[r2SCAN+rVV10 shifted to the HSE06 gap] Cs2Bi2SnS6 in C2/m: calculated onset above band gap = 0.30 eV, onset of direct absorption at 10 per μm = 3.19 eV, direct absorption at 589 nm = 0.00 per μm, efficiency of an ideal solar cell 0.5 μm thick by direct absorption = 12.7 %
[DFT-r2SCAN] Zr2ON2 in P1: electrons per atom (filled shells, Zr 4d) = 1.9, band centre from the valence band top (filled shells, Zr 4d) = -3.18 eV, electrons per atom (filled shells, O 2p) = 4.9, band centre from the valence band top (filled shells, O 2p) = -4.01 eV, electrons per atom (filled shells, N 2p) = 4.2, band centre from the valence band top (filled shells, N 2p) = -2.07 eV
[DFT-r2SCAN] Al2Au3 in Pnma: permittivity at 633 nm (ε1) = -14, permittivity at 633 nm (ε2) = 29
[r2SCAN+rVV10] PtLaBaTe3 in Cmcm: band centre from the Fermi level (filled shells, Pt 5d) = -2.63 eV, electrons per atom (filled shells, Te 5s) = 1.7, band centre from the Fermi level (filled shells, Te 5s) = -10.90 eV, electrons per atom (filled shells, Te 5p) = 4.7, band centre from the Fermi level (filled shells, Te 5p) = -2.55 eV
[DFT-HSE06] VCrGdO6 in Cc: calculated least direct gap = 2.45 eV
[r2SCAN+rVV10] In3Y2CeTe6 in C2/m: calculated band gap = 0.1 eV
[r2SCAN+U] Mn2KRb2F7 in I4/mmm: nearest neighbours (Mn–F) = 2.10 Å, nearest neighbours (Rb–F) = 2.79 Å, nearest neighbours (K–F) = 2.94 Å
[DFT-r2SCAN] AgPt4Fe in P4/mmm: mean interband ε2 from 800 to 2500 nm = 40
[DFT-r2SCAN] Rh3Sc3Ge2As in P-62m: quadrupole coupling size (As) = 21.2 MHz, highest NQR line (As) = 10.6 MHz
[DFT-r2SCAN] SnCuPtPd in I-4m2: unscreened plasma energy of free electrons = 6.79 eV, least unscreened plasma energy over polarisations = 5.77 eV, lowest plasmon = 14.64 eV, plasmonic quality −ε1/ε2 at 633 nm = 0.22, sunlight absorbed by an opaque piece = 36 %, daylight through a 10 nm film = 35 %
[r2SCAN+rVV10] Cs2CaMgSb2 in P-4m2: nearest neighbours (Ca–Sb) = 3.06 Å, nearest neighbours (Mg–Sb) = 3.06 Å, nearest neighbours (Cs–Sb) = 3.96 Å
[DFT-r2SCAN] Mg2Rh4Zn2B in I4/mmm: permittivity at 633 nm (ε1) = -5.0, permittivity at 633 nm (ε2) = 12